First-principles data

| compound | space group | system | method | magnetic moment per atom [Bohr magnetons per atom] |
|---|---|---|---|---|
| tetragonal O6 Ta2 Ti1(001) | P4₂/mnm | 13.3 Å slab | r²SCAN | 0.1 |
| L12 TmPt₃(111) | - | 4.7 Å slab | LDA (VWN) | 0.4 |